DFT results

crystal; case; theory; remark; nuclear quadrupole coupling constant C_Q of ²H [MHz]; η_Q
a-In-Zn-O (cation ratio In:Zn = 5:1); "H atom (of a hydroxyl; nearest O at 1.003 and 1.68 Å; its O has In at 2.12 Å (which has 6 O), In at 2.24 Å (4 O), In at 2.50 Å (6 O)) at interstitial H (charge -1; as a hydroxyl; nearest metals Zn at 2.4 Å, In at 2.6 Å, In at 2.9 Å, In at 3.0 Å and In at 3.0 Å)"; HSE06 on r2SCAN geometries; "such values missed their lab check, which had only other elements; a learned potential made the glass; the structure isn't a minimum in HSE06; it may ionize in a larger cell; metals trap two of the electrons, and in HSE06 such forms are almost never as stable as charge +1; includes a lasting rearrangement of the glass"; 0.186; 0.05